Calculated properties

- Ir(CH2CHCH2)(CO)3/O2 thermal ALD process for Ir on Ir(100), doses: 10 Pa for 2 s then 100 Pa for 10 s, with 5 s purges: a mean-field microkinetic model on rev-vdW-DF2 (worse than guessing on published processes) (remark: this model missed its lab check; the precursor already loosens a ligand as it lands; the model has no sink for the precursor's carbon, so any that stays limits growth; no growth of Ir, with solid C favoured; that may be false, as this functional puts deposition too far uphill) net Ir gain per ALD cycle at a substrate temperature of 100 °C 0.00 atoms/nm²